Calculations on a neutral S-on-Se antisite (site 2 of 7) in ordered SnS$_{0.25}$Se$_{1.75}$ [No. 6] (24-atom cell, from the pure elements) with optB88-vdW (remark: doubtful: it includes the strain energy of another functional's geometry) yield a formation enthalpy of -0.32 eV.
Calculations on a neutral P-on-Ga antisite in Ga2AlPAs2 [Imm2] (30-atom cell, from the pure elements) with PBE yield a formation enthalpy of 2.44 eV.
With LDA, we obtain for a neutral missing Al atom (site 3 of 4) in a sheet of Al$_8$Te$_4$SeS$_3$ (32-atom cell, from the pure elements) (remark: doubtful: it includes the strain energy of another functional's geometry) a formation enthalpy of 1.42 eV.
Calculations on a neutral missing Mo atom (site 1 of 4) in ordered MoSe$_{0.25}$Te$_{1.75}$ [No. 6] (24-atom cell, from the pure elements) with rev-vdW-DF2 yield a formation enthalpy of 2.93 eV.
With PET-OMat-S (machine-learned potential), we obtain for a neutral In-on-P antisite in In$_3$GaPAs$_3$ [No. 160] (32-atom cell, from the pure elements) a formation enthalpy of 1.48 eV.
With PET-OMAD-S (machine-learned potential), we obtain for a neutral missing Mg atom (next to 4 Ga, 4 K and 6 Mg) in K-Mg-Ga compound K$_2$Mg$_3$Ga$_3$ [No. 160] (32-atom cell, from the pure elements) a formation enthalpy of -0.07 eV.
Calculations on a neutral missing O atom (site 1 of 5) in monoclinic scandium oxide (45-atom cell, Sc-rich) with r2SCAN yield a formation enthalpy of 0.32 eV.
Calculations on neutral interstitial N in ordered W$_{0.5}$Mo$_{0.5}$Si$_2$ [No. 67] (36-atom cell, from the pure elements) with PET-OMat-S (machine-learned potential) yield a formation enthalpy of 2.94 eV.
Calculations on a neutral missing O atom (site 4 of 6) in La$_3$YO$_6$ (lanthanum yttrium oxide) [No. 156] (30-atom cell, from the pure elements) with SevenNet-0 (machine-learned potential) yield a formation enthalpy of 6.29 eV.
With PET-OMAD-S (machine-learned potential), we obtain for a neutral Al interstitial in Al3As2Sb [I-4m2] (30-atom cell, from the pure elements) a formation enthalpy of 1.69 eV.
Calculations on a neutral S-on-Se antisite (site 2 of 2) in Hf$_3$ZrS$_6$Se$_2$ [No. 8] (24-atom cell, from the pure elements) with PBE+D3(BJ) yield a formation enthalpy of -0.57 eV.
With PBE, we obtain for a neutral Te-on-In antisite in Ba$_2$YInTe$_5$ (barium yttrium indium telluride) [No. 4] (36-atom cell, from the pure elements) a formation enthalpy of 2.03 eV.
With PBEsol, we obtain for a neutral P-on-Br antisite in Zn$_2$PBr [No. 160] (28-atom cell, from the pure elements) a formation enthalpy of 1.13 eV.
Calculations on a neutral S-on-Mo antisite in TaMoS$_4$ (tantalum molybdenum sulfide) [No. 187] (24-atom cell, from the pure elements) with optB86b-vdW (remark: doubtful: it includes the strain energy of another functional's geometry) yield a formation enthalpy of 5.46 eV.
Calculations on a neutral missing Ag atom (site 1 of 4) in Au-Ag-In compound AuAg$_9$In$_2$ [No. 123] (24-atom cell, from the pure elements) with PET-MAD-S 1.6 (machine-learned potential) yield a formation enthalpy of 0.66 eV.
With LDA, we obtain for a neutral missing N atom in MoRuN$_2$ (molybdenum ruthenium nitride) [No. 194] (32-atom cell, from the pure elements) (remark: doubtful: it includes the strain energy of another functional's geometry) a formation enthalpy of 1.20 eV.
With r2SCAN, we obtain for a neutral Si interstitial in ZrSiC$_2$ [No. 160] (64-atom cell, from the pure elements) a formation enthalpy of 1.57 eV.
Calculations on a neutral Mg vacancy (next to 2 Au and 10 Mg) in Mg5Au [R32] (24-atom cell, Mg-rich) with r2SCAN yield a formation enthalpy of 0.80 eV.
Calculations on a neutral Pt vacancy in Mn2PtNi5 [P4/mmm] (32-atom cell, from the pure elements) with PBEsol yield a formation enthalpy of 2.56 eV.
With PET-OMat-S (machine-learned potential), we obtain for a neutral missing Si atom (site 4 of 5) in Sn$_3$Ge$_4$Si$_5$ [No. 156] (36-atom cell, from the pure elements) a formation enthalpy of 2.92 eV.
With revPBE+D3(BJ), we obtain for a neutral missing As atom in NiAs-type aluminum arsenide [No. 194] (72-atom cell, As-rich) (remark: doubtful: it includes the strain energy of another functional's geometry) a formation enthalpy of 2.16 eV.
Calculations on a neutral missing O atom (site 3 of 8) in SnGeSi$_6$O$_{16}$ [No. 5] (24-atom cell, from the pure elements) with PBE (remark: doubtful: it includes the strain energy of another functional's geometry) yield a formation enthalpy of 3.66 eV.
Calculations on a neutral missing Al atom in a sheet of aluminum nitride (AlN) (32-atom cell, N-rich) with PET-OMat-S (machine-learned potential) yield a formation enthalpy of 7.74 eV.
Calculations on a neutral Al-on-In antisite in InAlO$_3$ (indium aluminum oxide) [No. 155] (40-atom cell, from the pure elements) with PBEsol (remark: doubtful: it includes the strain energy of another functional's geometry) yield a formation enthalpy of -2.98 eV.
With PBEsol, we obtain for a neutral missing Si atom (site 3 of 3) in SnGe$_2$Si$_3$N$_8$ [No. 6] (28-atom cell, from the pure elements) (remark: doubtful) a formation enthalpy of 11.70 eV.
Calculations on a neutral Zn-on-In antisite in InGaZnO4 [Imma] (28-atom cell, from the pure elements) with PBEsol yield a formation enthalpy of 1.88 eV.
With SevenNet-l3i5 (machine-learned potential), we obtain for a neutral missing Mg atom (next to 3 S and 1 Se) in Mg$_2$Zn$_3$S$_4$Se [No. 8] (30-atom cell, from the pure elements) a formation enthalpy of 5.08 eV.
With LDA, we obtain for a neutral missing Ge atom (4-fold site) in CaBe$_2$Ge$_2$ (calcium beryllium germanide) [No. 129] (30-atom cell, from the pure elements) (remark: doubtful: it includes the strain energy of another functional's geometry) a formation enthalpy of 1.34 eV.
With r2SCAN+rVV10, we obtain for neutral interstitial F in ordered Sn$_{0.75}$Ge$_{0.25}$O$_2$ [No. 47] (24-atom cell, from the pure elements) (remark: doubtful: it includes the strain energy of another functional's geometry) a formation enthalpy of 0.75 eV.
Calculations on a neutral O interstitial in ordered Sn$_{0.5}$Si$_{0.5}$O$_2$ [No. 65] (24-atom cell, from the pure elements) with PBE+D3 (remark: doubtful: it includes the strain energy of another functional's geometry) yield a formation enthalpy of 1.84 eV.
Calculations on a neutral missing Al atom (site 4 of 4) in Ta-Nb-Al compound TaNb$_2$Al$_9$ [No. 71] (36-atom cell, from the pure elements) with SevenNet-0 (machine-learned potential) yield a formation enthalpy of 1.66 eV.
With PET-OMat-S (machine-learned potential), we obtain for a neutral missing Bi atom in Laves phase KBi$_2$ (24-atom cell, Bi-rich) a formation enthalpy of 0.49 eV.